{"formula": "MnTiO3 (manganese titanate)", "sg": "#167", "xc": "r2SCAN+U", "electrons per atom (filled shells, Mn 3d)": 5.2, "band centre from the valence band top (filled shells, Mn 3d) [eV]": -2.18, "electrons per atom (filled shells, Ti 3d)": 1.9, "band centre from the valence band top (filled shells, Ti 3d) [eV]": -3.94, "electrons per atom (filled shells, O 2p)": 5.0, "band centre from the valence band top (filled shells, O 2p) [eV]": -3.07}
{"formula": "NaYb2TaO6", "sg": "#31", "xc": "r2SCAN", "quadrupole coupling size (Ta) [MHz]": 1614, "highest NQR line (Ta) [MHz]": 344}